crystal & space group & case & theory & remark & conduction-band effective mass [m0] \\
\hline
pyrite-type GeN$_{2}$ & - & -3% uniaxial strain along [111] & DFT (r2SCAN) & - & 0.52 \\
Sr2ZrTiO6 & P4/mmm & - & revTPSS & doubtful & 0.68 \\
orthorhombic Sc$_{2}$Se$_{2}$Te & Immm, no. 71 & -1% biaxial strain in the (001) plane & DFT (r2SCAN) & - & 0.58 \\
orthorhombic I$_{3}$F & Cmc2$_{1}$, no. 36 & - & r2SCAN+D3(BJ) & - & 0.41 \\